| compound | symmetry | functional | result |
|---|---|---|---|
| MgAl2O4 spinel | - | r2SCAN | energy given off in reacting with ice 0.14 eV per molecule; mass that the first step takes up from ice 25.3 % |
| monoclinic LiZnGaSe3 | Cm, No. 8 | r2SCAN+rVV10 with independent particles and HSE06's gap, at 589 nm | birefringence at 589 nm, if that lies below the direct gap 0.008; refractive index at 589 nm, if that lies below the direct gap 2.54 |